Calculated properties

Formula & Symmetry & Functional & Density of states at the Fermi energy [per eV per atom] \\
\hline
SrPt4Sn12 & Im-3 & r2SCAN & 0.45 \\
AlAu2La6 & Immm & r2SCAN & 1.15 \\